{"formula": "SiGe", "sg": "P-6m2", "case": "-1% equibiaxial strain in (10-10)", "xc": "PET-OMat-S (machine-learned potential)", "energy difference ΔE with respect to the unstrained lattice [meV per atom]": 2.351, "average of the two in-plane principal stresses (tension taken as positive) [GPa]": -1.719}
{"formula": "titanium dioxide(B)", "case": "-1.6% equibiaxial strain in (001)", "xc": "Buckingham (force field)", "energy difference ΔE with respect to the unstrained lattice [meV per atom]": 7.691, "average of the two in-plane principal stresses (tension taken as positive) [GPa]": -6.665}
{"formula": "L12 NiAu3", "case": "uniaxially strained by +3% along [110], zero transverse strain", "xc": "PBEsol", "energy difference ΔE with respect to the unstrained lattice [meV per atom]": 8.774, "axial stress under uniaxial loading (tensile positive) [GPa]": 5.795}
{"formula": "Ga2AsSb", "sg": "Pmm2", "case": "-1.2% equibiaxial strain in (100)", "xc": "PBE", "energy difference ΔE with respect to the unstrained lattice [meV per atom]": 2.929, "average of the two in-plane principal stresses (tension taken as positive) [GPa]": -1.411}